DFT results

Within B2GP-PLYP-D3(BJ)//ωB97X-D3(BJ), gaseous FeBr(CO)4⁺ (singlet, cation of: bromotetracarbonyliron) (remark: a ground state's spin is unsure) is found to have an electronic energy of the quintet relative to the singlet of 0.46 eV and an electronic energy of the triplet relative to the singlet of 0.53 eV.